Simulation summary

Within r2SCAN meta-GGA, a freestanding [101̄0]-oriented nanowire, 1.49 nm in diameter, of C1 W1 (P6̄m2) (84 atoms per unit cell, composition W₄₂C₄₂) is found to have a N_broken/N_bulk for bonds no longer than 2.64 Å in the ideal cut of 15 % and a fraction of undercoordinated atoms in the ideal bulk-cut structure of 45 %.
Within r2SCAN meta-GGA, a freestanding [0001]-oriented nanowire, 0.82 nm in diameter, of Al3 Pd2 (P3̄m1) (17 atoms per unit cell, composition Al₁₀Pd₇) is found to have a N_broken/N_bulk for bonds no longer than 3.08 Å in the ideal cut of 31 % and a fraction of undercoordinated atoms in the ideal bulk-cut structure of 82 %.
Within r2SCAN meta-GGA, a freestanding [001]-oriented nanowire, 0.86 nm in diameter, of Ir1 Si1 (Pnma) (26 atoms per unit cell, composition Ir₁₃Si₁₃) is found to have a N_broken/N_bulk for bonds no longer than 2.89 Å in the ideal cut of 28 % and a fraction of undercoordinated atoms in the ideal bulk-cut structure of 73 %.
A free-standing 0.92 nm diameter [110] nanowire of Nb3Al (Pm-3n) (28 atoms per repeat, as Al7Nb21) was studied in r2SCAN meta-GGA, where its N_broken/N_bulk for bonds no longer than 3.49 Å in the ideal cut equals 32 % and its fraction of undercoordinated atoms in the ideal bulk-cut structure equals 82 %.
A freestanding [110]-oriented nanowire, 0.42 nm in diameter, of N1 Ta1 (Fm3̄m) (4 atoms per unit cell, composition Ta₂N₂) was studied in r2SCAN meta-GGA, where its N_broken/N_bulk for bonds no longer than 2.64 Å in the ideal cut equals 50 % and its fraction of undercoordinated atoms in the ideal bulk-cut structure equals 100 %.